Simulation summary

[Boltzmann equation in PET-MAD, on a structure that the potential relaxed and DFT didn't] Cu2ZnSiTe4 (I-4), temperature: 300: coherence (tunnelling) conductivity normalised to total κ_L at 300 K (BTE, MLIP force constants) = 0.81 %, 4-phonon scattering normalised by total scattering for heat-transporting modes at 300 K (phonon Boltzmann equation, MLFF) = 12.9 %, MLIP-BTE mean free path Λ_50 at 50% thermal conductivity accumulation at 300 K = 174.5 nm, MLIP lattice thermal conductivity in the a direction at 300 K from the phonon BTE = 9.03 W/mK, phononic thermal conductivity κ_ph parallel to the crystallographic b axis at 300 K from the BTE with a machine learning potential (MLP) = 9.03 W/mK, lattice thermal conductivity along [001] at 300 K obtained by solving the BTE with MLIP force constants = 9.43 W/mK